{"formula": "murdochite-type Ni6MnO8", "sg": "Fm-3m, #225", "case": "start: r²SCAN+U", "xc": "spin-polarised G0W0@r²SCAN+U", "margin from the conduction edge up to the lowest empty d level by G0W0 from r2SCAN+U [eV]": 0.00}